Y in place of Hf at the head-to-tail 90° domain wall on (011) in polar orthorhombic (Pca21) HfO2, a twin that exchanges b and c, by the operation (a,c,b), charge -1, defect at (0.5, 0.5, 0) of the non-polar parent's cell, one defect per 74 Å² of wall; r2SCAN+rVV10 (remark: not checked against measurements; the periodic cell distorts the wall's potential step; the wall slides freely from some places; uncorrected for its images' field, which can attract the wall); binding energy to the wall (positive if they attract) 0.106 eV
Lu substituting for Al at the 180° domain wall on (10-10) in wurtzite AlN, inversion domain boundary of zigzag IDB* type, charge state 0, wall area per defect 93 Å²; r2SCAN+rVV10 (remark: not checked against measurements); binding energy to the wall (positive if they attract) 0.027 eV; size of its energy difference between the two domains 0.000 eV
substitutional Mg on the Ti site at the 180° domain wall lying in the (100) plane of tetragonal PbTiO$_{3}$, a and b constrained to SrTiO$_{3}$ substrate values, total defect charge q = -2, defect at x, y, z = (0.5, 0.5, 0.5) in the non-polar parent phase cell, one per 65 Å² of wall area; r2SCAN on r2SCAN+rVV10 geometries (remark: not checked against measurements; uncorrected for its images' field, which can attract the wall); binding energy to the wall (positive if they attract) 0.191 eV; size of its energy difference between the two domains 0.000 eV
O in place of N at the 180° domain wall on (21-30) in wurtzite AlN, an IDB* with a kink every 2½ cells, whose step moves those kinks, at +4% biaxial strain across the polar axis, charge +1, one defect per 83 Å² of wall; r2SCAN+rVV10 (remark: not checked against measurements; uncorrected for its images' field, which can attract the wall); binding energy to the wall (positive if they attract) 0.101 eV; size of its energy difference between the two domains 0.000 eV
vacancy on the O sublattice at the 180° ferroelectric domain wall on (010) in polar orthorhombic (Pca2₁) HfO$_{2}$, tetragonal order parameter reversed, polar layers unshifted, local Pbca symmetry, defect charge +2, position (0.25, 0.25, 0.25) in the nonpolar reference cell, O site with CN = 4, one defect per 53 Å² of DW; LDA on r2SCAN+rVV10 geometries (remark: not checked against measurements; a lower form on the path isn't counted; uncorrected for its images' field, which can attract the wall); binding energy to the wall (positive if they attract) -0.005 eV
boron substituted on the hafnium site at the 180° domain wall on (010) in ferroelectric Pca2_1 Hf$_{0.5}$Zr$_{0.5}$O$_{2}$, Pbca-type DW (tetragonal-mode reversal, no polar-layer shift), alternating (001) cation planes, charge state -1, defect site (0, 0, 0) of the nonpolar parent, 53 Å² of DW per defect; r2SCAN on r2SCAN+rVV10 geometries (remark: not checked against measurements; uncorrected for its images' field, which can attract the wall); binding energy to the wall (positive if they attract) 0.389 eV; size of its energy difference between the two domains 0.000 eV
N-site vacancy defect within a 180° ferroelectric domain wall lying in the (21-30) plane of wurtzite GaN, IDB* model, kink interval 2½ cells, step mechanism: kink motion, charge: +1, wall area per defect: 87 Å²; PBEsol on r2SCAN+rVV10 geometries (remark: not checked against measurements; uncorrected for its images' field, which can attract the wall); binding energy to the wall (positive if they attract) 0.286 eV; size of its energy difference between the two domains 0.001 eV
carbon substituted on the oxygen site at the 180° domain wall on (010) in ferroelectric Pca2_1 Hf$_{0.5}$Zr$_{0.5}$O$_{2}$, with the tetragonal pattern reversed and the polar layers in register, which is locally Pbca, cations ordered in planes that alternate along c, charge -2, defect at (0.25, 0.75, 0.25) of the non-polar parent's cell, 3-fold O site, one defect per 53 Å² of wall; LDA on r2SCAN+rVV10 geometries (remark: not checked against measurements; uncorrected for its images' field, which can attract the wall); binding energy to the wall (positive if they attract) 0.010 eV; size of its energy difference between the two domains 0.001 eV
Ca in place of Al at the 180° domain wall on (10-10) in wurtzite AlN, the zigzag inversion boundary IDB*, charge -1, one defect per 185 Å² of wall; PBEsol on r2SCAN+rVV10 geometries (remark: not checked against measurements; uncorrected for its images' field, which can attract the wall); binding energy to the wall (positive if they attract) 0.156 eV; size of its energy difference between the two domains 0.000 eV
gadolinium substituted on the hafnium site at the 180° domain wall on (100) in ferroelectric Pca2_1 HfO$_{2}$, no sign change of the tetragonal X$_{2}$⁻ mode, polar layers in register, net charge -1, defect at fractional position (0, 0, 0) of the nonpolar parent, wall area 51 Å² per defect; PBEsol on r2SCAN+rVV10 geometries (remark: not checked against measurements; the fixed cell favours places midway through a step; uncorrected for its images' field, which can attract the wall); binding energy to the wall (positive if they attract) 0.088 eV
a vacancy of O at the 180° domain wall on (100) in polar orthorhombic (Pca21) Hf0.5Zr0.5O2, with the tetragonal pattern kept and the polar layers in register, cations ordered in planes that alternate along c, charge 0, defect at (0.25, 0.25, 0.25) of the non-polar parent's cell, 4-fold O site, one defect per 51 Å² of wall; LDA on r2SCAN+rVV10 geometries (remark: not checked against measurements; the fixed cell favours places midway through a step); binding energy to the wall (positive if they attract) 0.009 eV
Al_Hf–V_O pair at the 180° domain wall lying in the (100) plane of the polar o-phase (Pca2₁) of HfO$_{2}$, with the tetragonal pattern reversed and the polar layers in register, charge +1, defect at (0, 0, 0) and (0.25, -0.25, 0.25) of the non-polar parent's cell, 3-fold O site, one defect per 51 Å² of wall; PBEsol on r2SCAN+rVV10 geometries (remark: not checked against measurements; the defect changes its form as the wall passes; a layer can be half reversed, so the wall's places are only nominal; the wall slides freely from some places; the wall is held partway through a step, so it depends on the defects' spacing; uncorrected for its images' field, which can attract the wall); binding energy to the wall (positive if they attract) 0.989 eV
B in place of Al paired with Sc in place of Al at the 180° domain wall on (10-10) in wurtzite AlN, the zigzag inversion boundary IDB*, charge 0, defect at (0.333, 0.667, 0) and (-0.667, -0.333, 0) of the non-polar parent's cell, one defect per 93 Å² of wall; LDA on r2SCAN+rVV10 geometries (remark: not checked against measurements); binding energy to the wall (positive if they attract) 0.181 eV; size of its energy difference between the two domains 0.000 eV
silicon substituted on the hafnium site at the 180° domain wall on (110) in ferroelectric Pca2_1 Hf$_{0.5}$Zr$_{0.5}$O$_{2}$, with the tetragonal pattern reversed and the polar layers in register, cations ordered in planes that alternate along c, charge 0, defect at (0.5, 0.5, 0) of the non-polar parent's cell, one defect per 74 Å² of wall; r2SCAN on r2SCAN+rVV10 geometries (remark: not checked against measurements); binding energy to the wall (positive if they attract) 0.379 eV; size of its energy difference between the two domains 0.001 eV
Al in place of Hf paired with a vacancy of O at the 180° domain wall on (010) in polar orthorhombic (Pca21) Hf0.5Zr0.5O2, with the tetragonal pattern reversed and the polar layers in register, which is locally Pbca, cations ordered in planes that alternate along c, charge +1, defect at (0, 0, 0) and (-0.25, -0.25, 0.25) of the non-polar parent's cell, 3-fold O site, one defect per 53 Å² of wall; LDA on r2SCAN+rVV10 geometries (remark: not checked against measurements; uncorrected for its images' field, which can attract the wall); binding energy to the wall (positive if they attract) 0.032 eV; size of its energy difference between the two domains 0.001 eV
S substituting for N at the 180° domain wall on (10-10) in wurtzite AlN, inversion domain boundary of zigzag IDB* type, charge state +1, wall area per defect 93 Å²; LDA on r2SCAN+rVV10 geometries (remark: not checked against measurements; a deeper place may be missing; uncorrected for its images' field, which can attract the wall); binding energy to the wall (positive if they attract) 0.072 eV
Al_Zr–V_O pair at the 180° domain wall lying in the (100) plane of the polar o-phase (Pca2₁) of ZrO$_{2}$, X$_{2}$^- mode keeps its sign across the DW, polar layers unshifted, q = +1, pair at (0, 0, 0) and (0.25, -0.25, 0.25) in the nonpolar reference cell, O_3c site, 1 pair/51 Å² of DW; HSE06 on r2SCAN+rVV10 geometries (remark: not checked against measurements; the defect partly reverses its neighbours; the wall slides freely from some places; the fixed cell favours places midway through a step; uncorrected for its images' field, which can attract the wall); binding energy to the wall (positive if they attract) 0.149 eV
Sn substituting for Al at the 180° domain wall on (10-10) in wurtzite AlN, inversion domain boundary of zigzag IDB* type, charge state +1, wall area per defect 93 Å²; r2SCAN+rVV10 (remark: not checked against measurements; uncorrected for its images' field, which can attract the wall); binding energy to the wall (positive if they attract) 0.015 eV; size of its energy difference between the two domains 0.000 eV
tungsten substituted on the hafnium site at the 180° domain wall on (100) in ferroelectric Pca2_1 Hf$_{0.5}$Zr$_{0.5}$O$_{2}$, with the tetragonal pattern reversed and the polar layers in register, cations ordered in planes that alternate along c, charge +2, defect at (0, 0, 0) of the non-polar parent's cell, one defect per 51 Å² of wall; r2SCAN+rVV10 (remark: not checked against measurements; uncorrected for its images' field, which can attract the wall); binding energy to the wall (positive if they attract) 0.164 eV; size of its energy difference between the two domains 0.005 eV
Er_Li defect at the (11-20) 180° domain wall in R3c LiNbO$_{3}$, Y-type wall, q = +2, defect at (0.25, 0.25, 0.25) in the rhombohedral cell of the paraelectric parent, 82 Å² of wall per defect; r2SCAN on r2SCAN+rVV10 geometries (remark: not checked against measurements; uncorrected for its images' field, which can attract the wall); binding energy to the wall (positive if they attract) 0.030 eV; size of its energy difference between the two domains 0.001 eV
Mg in place of Ga paired with Hf in place of Ga at the 180° domain wall on (10-10) in wurtzite GaN, the zigzag inversion boundary IDB*, charge 0, defect at (0.333, 0.667, 0) and (-0.667, -0.333, 0) of the non-polar parent's cell, one defect per 99 Å² of wall; r2SCAN on r2SCAN+rVV10 geometries (remark: not checked against measurements); binding energy to the wall (positive if they attract) 0.153 eV; size of its energy difference between the two domains 0.000 eV
Zr substituting for Al at the 180° domain wall on (10-10) in wurtzite AlN, inversion domain boundary of zigzag IDB* type, charge state +1, wall area per defect 185 Å²; HSE06 on r2SCAN+rVV10 geometries (remark: not checked against measurements; uncorrected for its images' field, which can attract the wall); binding energy to the wall (positive if they attract) 0.048 eV; size of its energy difference between the two domains 0.000 eV
scandium substituted on the zirconium site at the 180° domain wall on (010) in ferroelectric Pca2_1 ZrO$_{2}$, no sign change of the tetragonal X$_{2}$⁻ mode, polar layers in register, net charge -1, defect at fractional position (0, 0, 0) of the nonpolar parent, wall area 54 Å² per defect; LDA on r2SCAN+rVV10 geometries (remark: not checked against measurements; the wall slides freely from some places; uncorrected for its images' field, which can attract the wall); binding energy to the wall (positive if they attract) 0.005 eV
Ga substituting for Al at the 180° domain wall on (10-10) in wurtzite AlN, inversion domain boundary of zigzag IDB* type, charge state 0, wall area per defect 93 Å²; LDA on r2SCAN+rVV10 geometries (remark: not checked against measurements); binding energy to the wall (positive if they attract) 0.001 eV; size of its energy difference between the two domains 0.000 eV
zirconium substituted on the hafnium site at the 180° domain wall on (100) in ferroelectric Pca2_1 HfO$_{2}$, with the tetragonal pattern reversed and the polar layers in register, charge 0, defect at (0, 0, 0) of the non-polar parent's cell, one defect per 51 Å² of wall; LDA on r2SCAN+rVV10 geometries (remark: not checked against measurements); binding energy to the wall (positive if they attract) 0.029 eV; size of its energy difference between the two domains 0.000 eV
nitrogen substituted on the oxygen site at the 180° domain wall on (010) in ferroelectric Pca2_1 Hf$_{0.5}$Zr$_{0.5}$O$_{2}$, with the tetragonal pattern reversed and the polar layers in register, which is locally Pbca, cations ordered in planes that alternate along c, charge -1, defect at (0.25, 0.75, 0.25) of the non-polar parent's cell, 3-fold O site, one defect per 53 Å² of wall; r2SCAN on r2SCAN+rVV10 geometries (remark: not checked against measurements; uncorrected for its images' field, which can attract the wall); binding energy to the wall (positive if they attract) 0.050 eV; size of its energy difference between the two domains 0.000 eV
Mg_Hf–V_O pair at the 180° domain wall lying in the (010) plane of the polar o-phase (Pca2₁) of Hf$_{0.5}$Zr$_{0.5}$O$_{2}$, with the tetragonal pattern reversed and the polar layers in register, which is locally Pbca, cations ordered in planes that alternate along c, charge 0, defect at (0, 0, 0) and (0.25, -0.25, 0.25) of the non-polar parent's cell, 3-fold O site, one defect per 53 Å² of wall; LDA on r2SCAN+rVV10 geometries (remark: not checked against measurements); binding energy to the wall (positive if they attract) 0.032 eV; size of its energy difference between the two domains 0.001 eV
Fe in place of Ti paired with a vacancy of O at the head-to-tail 90° domain wall on (101) in tetragonal PbTiO3, charge +1, defect at (0.5, 0.5, 0.5) and (1, 0.5, 0.5) of the non-polar parent's cell, one defect per 89 Å² of wall; r2SCAN on r2SCAN+rVV10 geometries (remark: not checked against measurements; the periodic cell distorts the wall's potential step; uncorrected for its images' field, which can attract the wall); binding energy to the wall (positive if they attract) 0.026 eV; size of its energy difference between the two domains 0.505 eV
Fe substituting for Al at the 180° domain wall on (21-30) in wurtzite AlN, IDB* model, kink interval 2½ cells, step mechanism: kink motion, charge: 0, wall area per defect: 82 Å²; HSE06 on r2SCAN+rVV10 geometries (remark: not checked against measurements); binding energy to the wall (positive if they attract) 0.018 eV; size of its energy difference between the two domains 0.000 eV
Y in place of Al at the 180° domain wall on (21-30) in wurtzite AlN, an IDB* with a kink every 2½ cells, whose step moves those kinks, charge 0, one defect per 82 Å² of wall; r2SCAN+rVV10 (remark: not checked against measurements); binding energy to the wall (positive if they attract) 0.071 eV; size of its energy difference between the two domains 0.000 eV
La_Hf–V_O pair at the 180° domain wall lying in the (100) plane of the polar o-phase (Pca2₁) of HfO$_{2}$, with the tetragonal pattern reversed and the polar layers in register, charge +1, defect at (0, 0, 0) and (0.25, -0.25, 0.25) of the non-polar parent's cell, 3-fold O site, one defect per 51 Å² of wall; r2SCAN on r2SCAN+rVV10 geometries (remark: not checked against measurements; the defect's form is only metastable; the wall slides freely from some places; uncorrected for its images' field, which can attract the wall); binding energy to the wall (positive if they attract) 1.501 eV
F in place of O at the 180° domain wall on (11-20) in R3c LiNbO3, the Y wall, charge +1, defect at (0.25, 0.625, 0.875) of the non-polar parent's rhombohedral cell, one defect per 82 Å² of wall; LDA on r2SCAN+rVV10 geometries (remark: not checked against measurements; uncorrected for its images' field, which can attract the wall); binding energy to the wall (positive if they attract) -0.018 eV; size of its energy difference between the two domains 0.016 eV